Simulation summary

cubic cadmium sulfide [No. 216], (111) biaxial strain, ε = +3% | TPSS | theoretical band gap 1.04 eV [experimental value: unstrained CdS (sphalerite, F-43m): band gap = 2.4 eV]
ordered Sn0.125Si0.875 [No. 160], (0001) biaxial strain, ε = -2% | PBE | energy relative to the unstrained cell 9.609 meV/atom | mean in-plane stress, positive in tension -3.560 GPa
Ba2ScNbO6 [No. 123], uniaxial strain ε = +3% along [110] | rev-vdW-DF2 | hole mass (harmonic mean over directions) 1.574 m_e
ordered MoS0.75Te1.25 [No. 8], uniaxial strain ε = -2.4% along [010] | r²SCAN+rVV10 | hole mass (harmonic mean over directions) 1.442 m_e | energy relative to the unstrained cell 6.337 meV/atom | uniaxial stress, positive in tension -3.830 GPa
WTiCN [P-3m1], -1.5% biaxial strain in the (0001) plane | PBEsol | volume 9.9 Å³ per atom
α-lithium gallate | PBEsol (remark: without LO-TO splitting) | highest zone-center phonon frequency 565 cm⁻¹
SrCeO3 [P3m1], -3% biaxial strain in the (0001) plane | PBE (remark: doubtful) | hole mass (harmonic mean over directions) 3.810 m_e
ordered Cs0.5Rb0.5CaI3 [No. 123], constrained to the CsRbPb2I6 lattice | PBEsol | bulk modulus 11 GPa
SnGeS4 [P-3m1], +3.38% shear strain between [11-20] and [0001] | HSE06@PBE | theoretical smallest direct gap 1.772 eV
Y2HfNb [No. 25] | PET-MAD-S 1.6 (machine-learned potential) | formation energy 0.27 eV per atom
ordered Ga0.5In0.5CuO2 [No. 12] | PBEsol | formation energy -1.27 eV per atom
TiSi2O6 [No. 5] | GLLB-SC | theoretical band gap 6.66 eV
LuEr2Mn2Si3 [No. 63] | PBE | volume 18.5 Å³ per atom
CdInAlO4 [No. 160], uniaxial strain ε = -0.5% along [0001] | MACE-MPA-0 (machine-learned potential) | energy relative to the unstrained cell 0.194 meV/atom | uniaxial stress, positive in tension -0.982 GPa
ordered InP0.5As0.5 [No. 115], uniaxial strain ε = +1% along [100] | MACE-MPA-0 (machine-learned potential) | volume 28.2 Å³ per atom
Fe7Co [P2/m], -3% uniaxial strain along [010] | PBEsol | density of states within about 0.2 eV of the Fermi level 0.902 states/eV per atom | spin polarisation near the Fermi level 22.72 % | largest spin moment on one atom 2.352 μB | uniaxial stress, positive in tension -7.520 GPa